{"compound": "diamond cubic Si", "space_group": "Fd-3m", "system": "B on Si's site next to Pt on Si's site, charge 0, spin 1/2, about C3v symmetry, nucleus: Si with 4 Si at 2.35 to 2.37 Å, 6.14 Å from the atom with the most spin, mean of 3 alike", "method": "HSE06", "remark": "the isotropic part lacks core polarization", "²⁹Si HFC A_xx (principal value of smallest magnitude) [MHz]": -17.1, "²⁹Si hyperfine parameter A_2 (principal values ordered by magnitude) [MHz]": -17.6, "largest-magnitude principal component of A(²⁹Si) [MHz]": -31.2}